Relaxed structures from a DFT study of interstitial Au at the 1/2⟨110⟩ edge dislocation in Au (Fm-3m)

They can include metastable forms and reference structures, such as a clean host or a free molecule. Learned potentials proposed many of the starting structures, and made any amorphous part.

The defect in the perfect supercell (Au289), relaxed in PBEsol with the first 48 atoms held:
289
Lattice="23.0967 0 0 11.5484 21.2157 0 0 0 10.0012" pbc="T T T"
Au 5.774 7.072 0
Au 8.661 7.072 0
Au 11.548 7.072 0
Au 14.436 7.072 0
Au 10.105 2.357 0.833
Au 18.766 9.429 0.833
Au 21.653 9.429 0.833
Au 24.54 9.429 0.833
Au 21.653 16.501 0.833
Au 8.661 4.715 1.667
Au 11.548 4.715 1.667
Au 20.21 11.787 1.667
Au 23.097 11.787 1.667
Au 10.105 0 2.5
Au 7.218 7.072 2.5
Au 10.105 7.072 2.5
Au 12.992 7.072 2.5
Au 21.653 14.144 2.5
Au 17.323 9.429 3.334
Au 20.21 9.429 3.334
Au 23.097 9.429 3.334
Au 25.984 9.429 3.334
Au 10.105 4.715 4.167
Au 21.653 11.787 4.167
Au 5.774 7.072 5.001
Au 8.661 7.072 5.001
Au 11.548 7.072 5.001
Au 14.436 7.072 5.001
Au 10.105 2.357 5.834
Au 18.766 9.429 5.834
Au 21.653 9.429 5.834
Au 24.54 9.429 5.834
Au 21.653 16.501 5.834
Au 8.661 4.715 6.668
Au 11.548 4.715 6.668
Au 20.21 11.787 6.668
Au 23.097 11.787 6.668
Au 10.105 0 7.501
Au 7.218 7.072 7.501
Au 10.105 7.072 7.501
Au 12.992 7.072 7.501
Au 21.653 14.144 7.501
Au 17.323 9.429 8.334
Au 20.21 9.429 8.334
Au 23.097 9.429 8.334
Au 25.984 9.429 8.334
Au 10.105 4.715 9.168
Au 21.653 11.787 9.168
Au 14.456 14.119 0.048
Au 17.335 14.133 0.026
Au 20.213 14.139 0.011
Au 17.4 21.195 0.044
Au 20.234 21.211 0.012
Au 8.704 14.039 0.084
Au 11.575 14.088 0.057
Au 14.596 21.194 0.086
Au 0.447 0.7 0.279
Au 30.379 16.517 0.695
Au 12.972 2.373 0.823
Au 15.833 2.393 0.817
Au 18.688 2.429 0.802
Au 21.568 2.478 0.809
Au 12.996 9.419 0.85
Au 15.88 9.431 0.84
Au 27.438 9.475 0.83
Au 24.529 16.508 0.809
Au 27.424 16.521 0.762
Au 4.444 2.362 0.897
Au 7.262 2.352 0.855
Au 7.221 9.417 0.867
Au 10.107 9.414 0.857
Au 13.037 16.467 0.913
Au 15.905 16.486 0.892
Au 18.777 16.493 0.861
Au 1.734 2.794 1.016
Au 10.19 16.398 0.967
Au 31.829 18.861 1.51
Au 20.158 4.772 1.645
Au 25.979 11.798 1.629
Au 25.969 18.871 1.633
Au 28.867 18.879 1.581
Au 5.827 4.726 1.693
Au 14.417 4.729 1.663
Au 17.286 4.749 1.657
Au 23.058 4.797 1.661
Au 8.669 11.758 1.735
Au 11.553 11.768 1.708
Au 14.441 11.779 1.693
Au 17.327 11.783 1.679
Au 28.884 11.829 1.657
Au 17.352 18.851 1.724
Au 20.218 18.854 1.687
Au 23.091 18.863 1.659
Au 3.044 4.951 1.767
Au 11.657 18.785 1.834
Au 14.493 18.847 1.761
Au 18.758 0.02 2.418
Au 27.422 14.169 2.408
Au 33.25 21.202 2.383
Au 7.243 -0.001 2.542
Au 12.981 0.008 2.486
Au 15.863 0.013 2.467
Au 15.867 7.084 2.501
Au 18.745 7.092 2.496
Au 21.628 7.1 2.49
Au 24.523 7.109 2.502
Au 4.396 7.188 2.531
Au 15.885 14.139 2.534
Au 18.77 14.14 2.515
Au 24.534 14.147 2.465
Au 30.327 14.179 2.485
Au 4.386 0 2.587
Au 10.113 14.105 2.61
Au 12.995 14.131 2.556
Au 13.092 21.177 2.66
Au 28.869 16.533 3.195
Au 23.12 2.331 3.268
Au 11.546 2.36 3.331
Au 14.422 2.366 3.321
Au 17.306 2.369 3.306
Au 20.2 2.374 3.266
Au 11.556 9.424 3.347
Au 14.439 9.43 3.341
Au 20.212 16.499 3.346
Au 23.09 16.502 3.316
Au 25.976 16.507 3.273
Au 31.766 16.522 3.321
Au 2.961 2.342 3.45
Au 5.816 2.36 3.393
Au 8.676 2.36 3.352
Au 8.671 9.427 3.359
Au 5.8 9.493 3.356
Au 14.439 16.495 3.403
Au 17.329 16.497 3.371
Au 11.553 16.462 3.481
Au 30.315 18.897 4.01
Au 18.754 4.723 4.145
Au 21.644 4.724 4.12
Au 24.54 4.675 4.137
Au 24.523 11.782 4.142
Au 27.384 11.798 4.102
Au 24.535 18.861 4.136
Au 27.424 18.865 4.096
Au 4.372 4.705 4.228
Au 7.235 4.72 4.191
Au 12.984 4.72 4.167
Au 15.867 4.721 4.157
Au 7.217 11.827 4.203
Au 10.115 11.778 4.219
Au 13.005 11.78 4.191
Au 15.892 11.781 4.178
Au 18.775 11.781 4.168
Au 15.886 18.854 4.241
Au 18.774 18.856 4.2
Au 21.654 18.858 4.168
Au 33.202 18.858 4.171
Au 12.994 18.824 4.328
Au 17.321 0.009 4.936
Au 20.207 0.043 4.862
Au 25.943 14.142 4.941
Au 28.795 14.165 4.88
Au 8.669 -0.001 5.018
Au 11.547 0.003 4.989
Au 14.431 0.005 4.966
Au 25.955 7.004 4.98
Au 17.319 7.072 4.994
Au 20.203 7.078 4.988
Au 23.087 7.075 4.978
Au 14.453 14.133 5.032
Au 17.336 14.135 5.016
Au 20.213 14.141 5.004
Au 23.083 14.142 4.981
Au 11.541 21.195 5.019
Au 11.56 14.129 5.074
Au 8.637 14.173 5.077
Au 14.441 21.187 5.137
Au 17.333 21.211 5.062
Au 21.646 2.398 5.733
Au 27.374 16.504 5.748
Au 30.213 16.549 5.674
Au 12.989 2.361 5.82
Au 15.874 2.364 5.804
Au 18.764 2.373 5.782
Au 27.356 9.3 5.802
Au 7.238 9.391 5.833
Au 10.134 9.4 5.845
Au 13.015 9.409 5.839
Au 15.892 9.418 5.834
Au 18.777 16.494 5.849
Au 24.516 16.503 5.792
Au 1.432 2.324 5.852
Au 4.338 2.334 5.922
Au 7.226 2.354 5.868
Au 13.001 16.484 5.921
Au 15.897 16.489 5.871
Au 10.055 16.517 5.963
Au 31.654 18.942 6.508
Au 17.318 4.724 6.644
Au 20.206 4.736 6.63
Au 23.09 4.743 6.606
Au 28.699 11.527 6.559
Au 25.927 11.777 6.641
Au 23.09 18.863 6.649
Au 25.957 18.868 6.613
Au 28.817 18.876 6.579
Au 2.876 4.673 6.679
Au 5.779 4.703 6.703
Au 14.431 4.718 6.657
Au 8.708 11.702 6.677
Au 11.605 11.729 6.692
Au 14.474 11.753 6.68
Au 17.342 11.773 6.673
Au 17.339 18.847 6.704
Au 20.217 18.854 6.676
Au 14.441 18.84 6.756
Au 11.479 18.857 6.83
Au 30.003 13.674 7.307
Au 15.856 0.019 7.447
Au 18.727 0.042 7.428
Au 21.577 0.11 7.379
Au 27.308 14.145 7.438
Au 12.982 0.009 7.475
Au 4.32 7.024 7.507
Au 15.878 7.071 7.495
Au 18.762 7.083 7.486
Au 21.651 7.088 7.479
Au 24.538 7.084 7.472
Au 10.203 14.024 7.532
Au 13.076 14.075 7.537
Au 15.927 14.111 7.521
Au 18.787 14.13 7.513
Au 24.494 14.152 7.48
Au 18.779 21.209 7.526
Au 12.934 21.202 7.635
Au 15.884 21.197 7.572
Au 31.288 15.759 8.042
Au 8.667 2.359 8.34
Au 11.545 2.362 8.324
Au 14.424 2.37 8.311
Au 17.303 2.386 8.29
Au 20.188 2.418 8.283
Au 23.062 2.464 8.261
Au 14.444 9.417 8.345
Au 20.22 16.491 8.344
Au 23.072 16.508 8.323
Au 25.904 16.526 8.292
Au 28.708 16.533 8.25
Au 2.858 2.34 8.414
Au 5.779 2.345 8.375
Au 5.764 9.381 8.352
Au 8.664 9.4 8.352
Au 11.559 9.407 8.354
Au 11.701 16.387 8.398
Au 14.535 16.443 8.382
Au 17.371 16.474 8.361
Au 32.558 17.812 8.786
Au 18.75 4.748 9.136
Au 21.644 4.77 9.136
Au 24.538 4.793 9.132
Au 27.438 11.802 9.131
Au 24.5 18.877 9.145
Au 27.33 18.903 9.119
Au 30.142 18.94 9.087
Au 4.324 4.7 9.203
Au 7.22 4.713 9.173
Au 12.986 4.721 9.16
Au 15.868 4.727 9.151
Au 7.225 11.706 9.21
Au 10.117 11.733 9.204
Au 13.01 11.755 9.203
Au 15.891 11.775 9.187
Au 18.772 11.78 9.176
Au 24.539 11.788 9.163
Au 15.977 18.819 9.22
Au 18.807 18.843 9.192
Au 21.654 18.859 9.168
Au 13.169 18.79 9.255
Au 33.819 19.859 9.541
Au 20.067 0.123 9.947
Au 28.906 14.164 9.917
Au 11.539 0.011 9.993
Au 14.389 0.03 9.978
Au 17.227 0.064 9.959
Au 17.314 7.085 9.992
Au 20.2 7.094 9.983
Au 23.095 7.101 9.985
Au 25.995 7.119 9.988
Au 23.091 14.143 9.996
Au 25.981 14.158 9.96
